Computed values

methylated amorphous SiO2 as a model for SiOCH, with 2.8 Si–CH3 nm⁻² and 1.4 OH nm⁻², reaction CF3COOH → O2CCF3* + H* (opening one of the surface's Si-O bonds), 1.45 nm² cell, gas at 10 Pa by transition-state theory on ωB97M-V//r²SCAN+rVV10 (remark: r2SCAN+rVV10 missed its lab check on sticking probabilities; one patch of a glass that a learned potential made; the product can fall back, so it assumes a further step that takes 1 s; the slab may have a lower form; with estimated vibrations) → log₁₀ of the net reaction rate per surface site (s⁻¹) at 150 °C, side reactions ignored -16.4, log₁₀ of the net reaction rate per surface site (s⁻¹) at 250 °C, side reactions ignored -16.0, log₁₀ of the net reaction rate per surface site (s⁻¹) at 350 °C, side reactions ignored -15.7, log₁₀ of the net reaction rate per surface site (s⁻¹) at 450 °C, side reactions ignored -15.5